{"formula": "monoclinic AgNaSe₄Y₂", "sg": "P2/m, monoclinic", "case": "-3% uniaxial strain along [010]", "xc": "WC", "calculated band gap [eV]": 1.3}
{"formula": "monoclinic Mo₃S₂Se₃Te", "sg": "Cm, monoclinic", "xc": "GGA-PBEsol", "calculated band gap [eV]": 0.7}
{"formula": "hexagonal CuPSn", "sg": "P-62m, hexagonal", "xc": "HSE", "calculated band gap [eV]": 0.0}
{"formula": "rhombohedral Al₃Sc₂Zn", "sg": "R-3m, rhombohedral", "xc": "HSE03+SOC", "calculated band gap [eV]": 0.0}
{"formula": "hexagonal AgNaTe", "sg": "P6₃/mmc, hexagonal", "xc": "r2SCANh", "calculated band gap [eV]": 1.2}
{"formula": "trigonal CaO₃Sr₂", "sg": "P-3m1, trigonal", "xc": "GW (G₀W₀@PBE)", "calculated band gap [eV]": 5.0}
{"formula": "tetragonal Br₄CsH₂Rb", "sg": "I422, tetragonal", "xc": "r2SCAN0+SOC", "calculated band gap [eV]": 6.5}
{"formula": "tetragonal InN₃Sc₂", "sg": "I4/mmm, tetragonal", "case": "+2.25% biaxial strain in the (001) plane, other dimensions held", "xc": "B3LYP", "calculated band gap [eV]": 2.1}
{"formula": "trigonal LaMgP₂Pt₂", "sg": "P-3m1, trigonal", "xc": "r²SCAN", "calculated band gap [eV]": 0.0}
{"formula": "orthorhombic Na₃NbO₉Ta₂", "sg": "Cmmm, orthorhombic", "xc": "GGA-PBEsol", "calculated band gap [eV]": 2.0}
{"formula": "SrCaSeTe", "sg": "R3m", "xc": "M08-SO", "calculated band gap [eV]": 4.3}
{"formula": "cubic CHfN₃Ta₃", "sg": "Pm-3m, cubic", "xc": "LDA (VWN)", "calculated band gap [eV]": 0.0}